- cleavage of the Si–N bond of the silicon nitride cluster model Si(NH2)2F-NHSiH3 by H2SO4 in aqueous solution, 3 further explicit waters, etchant at 1 mol/L, its parts already together, associative path: ωB97M-V/C-PCM//B3LYP-D4 (remark: this method missed its lab check) Gibbs energy change ΔG for forming the prereaction complex from the separated reactants at 25 °C -24.7 kJ mol⁻¹, Gibbs free energy change at 25 °C from the separated reactants to transition state 1 (Si-O bond-forming step) -13.7 kJ mol⁻¹, Gibbs free energy at 25 °C of adduct intermediate Int1 referenced to the infinitely separated reactants -34.3 kJ mol⁻¹, Gibbs free energy of the second intermediate (adduct) relative to the separated reactants at 25 °C -40.3 kJ mol⁻¹, Int3 adduct free energy vs. free reactants (25 °C) -86.6 kJ mol⁻¹, Gibbs energy change from the isolated reactants to the fourth transition state (silicon–oxygen bond formation) at 25 °C -60.8 kJ mol⁻¹
- Cu2O in No. 224, Cu-site P (P_{Cu}), with the pure elements as reservoirs: r²SCAN with HSE06 band edges (remark: not checked against measurements) defect formation energy at mid-gap 0.85 eV, lowest-formation-energy charge state at midgap -1 e
- CH2CHCHC/θ-CuAl2(001) (Al-terminated): rev-vdW-DF2 shortest C-Al distance (adsorbate C, surface Al) 1.97 Å, maximum C-C bond length within the adsorbate 1.46 Å, longest C–H bond in the adsorbed species 1.11 Å
- gaseous CuF, name: copper monofluoride: ωB97X-D3(BJ) d(Cu–F) 1.774 Å
- Ag_6 cluster on the bare buckled-dimer Si(100) surface in its p(2×2) cell, lowest form found, unreacted with the surface: r²SCAN+rVV10 (remark: this method missed its lab check) formation energy per metal atom (reference: bulk metal) 0.18 eV, mean adsorption energy per atom relative to free atoms (positive = exothermic) 2.99 eV, fragmentation energy, N → 4 + 2 atoms, both fragments adsorbed 0.59 eV, fragmentation energy, N → 3 + 3 atoms, both fragments adsorbed 0.57 eV
- the aqueous equilibrium [Cd(OH)3(H2O)]⁻ ⇌ [Cd(OH)4]²⁻ + H⁺: ωB97M-V/SMD//B3LYP-D4 with no outer waters and a literature proton hydration energy (remark: this method missed its lab check; the method's mean absolute error on like measurements is 4.1 log units; a structure keeps a stray imaginary mode) negative base-10 logarithm of the acid dissociation constant at 25 °C 16.3, ΔG°_rxn(25 °C) 93.1 kJ mol⁻¹
- Ni in place of one Co atom 0.7 Å below the Si-terminated CoSi2(111) surface: BEEF-vdW on rescaled rev-vdW-DF2 geometries (remark: the same calculation in rev-vdW-DF2 missed its lab check on pure metals; the thin clean slab is slightly more stable with its upper planes slid) substitution energy (Ni taken from ferromagnetic solid Ni, Co returned to ferromagnetic solid Co) -0.12 eV, energy change on moving the impurity to this site from an equivalent site 3.8 Å below the surface -0.15 eV
- amorphous SiO2 with 4.1 OH per nm², reaction [C4H9O3P]H* + Hf(OtBu)4 → [C4H9O3P]Hf(OtBu)3* + tBuOH (Hf(OtBu)4 = tetrakis(tert-butoxo)hafnium) at a full inhibitor layer of butylphosphonic acid (bound by BuPO3H2 + OH* → PC4H10O3* + H2O; 3.4 per nm²), 1.45 nm² cell, gas at 10 Pa: transition-state theory on r²SCAN+rVV10 (remark: not checked against measurements; a chelated product may be lower; from a constrained structure, not a true saddle; one patch of a glass that a learned potential made; the slab has a lower form; the top may be a constrained point on the way into the layer; with estimated vibrations) log10 kr (reverse reaction, kr in s⁻¹) at 250 °C 11.4
- polar Pca2₁ HfO2 with cation-site fractions of 6.25% Sc and 6.25% Nb, stress-free, one quasi-random Hf28Sc2Nb2O64 cell: r2SCAN mean static relative permittivity at constant strain 22.7, κ along the long axis a (static, fixed strain) 20.1, static relative permittivity εr along the b axis at constant strain 24.9, static dielectric constant along the polar c axis at fixed strain 23.3
- NF3 on fluorinated alpha-Al2O3(0001) with 15.3 bridge-bonded F per nm², coverage 0.73 per nm², intact: rev-vdW-DF2//r²SCAN+rVV10 (remark: not checked against measurements) adsorption energy E_ads (negative = exothermic) -0.12 eV
- 3C-SiC in No. 216, Si-site Pt (Pt_{Si}), charge +2, no free-carrier scattering, 1e20 defects/cm³, 300 K, relaxation-time approximation: HSE06 (partly with r²SCAN force constants) + T-matrix and Boltzmann transport (remark: the same calculation in r2SCAN missed its lab check on dopants that give free carriers; the defect's scattering is probably a little low; from a small supercell, whose images affect the defect strongly) phonon frequency at 50% thermal conductivity accumulation 6.3 THz, phonon mean free path ℓ at which the normalised accumulated κ is 50% 94 nm
- monoclinic HfO2 in P21/c, vacancy of O next to a vacancy of O, in its lowest form at each charge: r2SCAN (remark: the pair may not be bound; the supercell may bias an open shell's anisotropy; not checked against measurements) dE_f/dε_∥ ((001) biaxial strain, tension positive, charge state +3, EF = E_VBM) 53 meV/%, strain coefficient of the formation energy for uniaxial stress along [100], tension positive, charge state q = +3, EF = VBM 94 meV/%